1. a free-standing (001) film of 7 cation layers cut from tetragonal (P42/nmc) Hf0.5Zr0.5O2, indexed on a 3.6 × 3.6 × 5.2 Å cell, Hf and Zr in alternate planes, bare: r²SCAN+rVV10 (remark: not checked against measurements) mean cation Bader charge in cation layer 1 (counted from the surface, mean of both faces) 2.60 e, mean cation Bader charge in cation layer 2 (counted from the surface, mean of both faces) 2.66 e, mean cation Bader charge in cation layer 3 (counted from the surface, mean of both faces) 2.67 e, mean cation Bader charge in cation layer 4 (counted from the surface, mean of both faces) 2.67 e
2. a free-standing (11-20) film of 10 cation layers cut from wurtzite (P63mc) ZnO, with 1 H2O taken up on each face per 29 Å² cell: r²SCAN+rVV10 (remark: not checked against measurements) mean cation Bader charge in cation layer 1 (counted from the surface, mean of both faces) 1.24 e, mean cation Bader charge in cation layer 2 (counted from the surface, mean of both faces) 1.26 e, mean cation Bader charge in cation layer 3 (counted from the surface, mean of both faces) 1.26 e, mean cation Bader charge in cation layer 4 (counted from the surface, mean of both faces) 1.27 e, mean cation Bader charge in cation layer 5 (counted from the surface, mean of both faces) 1.27 e
3. a free-standing (011) film of 8 cation layers cut from polar orthorhombic (Pca21) HfO2, polar axis c, at +1.5% biaxial strain, bare: r²SCAN+rVV10 (remark: not checked against measurements; it may have no barrier to the lower form; only metastable) mean cation Bader charge in cation layer 1 (counted from the polarization's positive face) 2.57 e, mean cation Bader charge in cation layer 2 (counted from the polarization's positive face) 2.66 e, mean cation Bader charge in cation layer 3 (counted from the polarization's positive face) 2.65 e, mean cation Bader charge in cation layer 4 (counted from the polarization's positive face) 2.65 e, mean cation Bader charge in cation layer 5 (counted from the polarization's positive face) 2.65 e, mean cation Bader charge in cation layer 6 (counted from the polarization's positive face) 2.66 e
4. isolated slab with 6 metal-atom layers built from bulk ferroelectric Pca21 ZrO2 in the (010) orientation, polar axis along c, each face with 2 extra O in peroxide form per 27 Å² surface cell: r²SCAN+rVV10 (remark: not checked against measurements) mean cation Bader charge in cation layer 1 (counted from the surface, mean of both faces) 2.60 e, mean cation Bader charge in cation layer 2 (counted from the surface, mean of both faces) 2.68 e, mean cation Bader charge in cation layer 3 (counted from the surface, mean of both faces) 2.68 e